Computed values

Crystal; Case; Theory; Remark; Result
a Si vacancy near the interface of HfO2/SiO2 on Si0.75Ge0.25(001) strained to Si; 7.3 Å into the Si0.75Ge0.25 from interface 1, the upper (001) face of Si0.75Ge0.25 against SiO2, at a site bonded to 2 Ge + 2 Si; DFT-HSE06; "one site in one model; a metastable level; not converged with the cell's size; this method missed its lab check"; "transition level above valence band of Si0.75Ge0.25 (-1/-2) 0.72 eV; transition level below conduction band of Si0.75Ge0.25 (-1/-2) 0.19 eV; transition level above valence band of amorphous SiO2 (-1/-2) 4.96 eV; transition level below conduction band of amorphous SiO2 (-1/-2) 2.51 eV; transition level above valence band of amorphous HfO2 (-1/-2) 4.20 eV; transition level below conduction band of amorphous HfO2 (-1/-2) 1.35 eV"
regular Si-Si bond near the SiO2/Si0.75Ge0.25(001) interface with Si0.75Ge0.25 strained to Si; 1.6 Å deep in Si0.75Ge0.25 from interface 1, site coordinated by 1 O and 3 Si; DFT-r2SCAN; "one site in one model; one charge is only metastable; the same calculation in HSE06 missed its lab check"; "transition level above valence band of Si0.75Ge0.25 (+2/+1) -0.55 eV; transition level above valence band of Si0.75Ge0.25 (+2/0) -0.93 eV; transition level above valence band of Si0.75Ge0.25 (+1/0) -1.32 eV"
missing germanium atom near the interface of pseudomorphic Si0.75Ge0.25 on Si(001); 4.9 Å deep in Si0.75Ge0.25 from interface 1, site coordinated by 1 Ge and 3 Si; DFT-r2SCAN; "one site in one model; the same calculation in HSE06 missed its lab check"; "transition level above valence band of Si0.75Ge0.25 (0/-1) 0.29 eV; transition level above valence band of Si0.75Ge0.25 (-1/-2) 0.51 eV"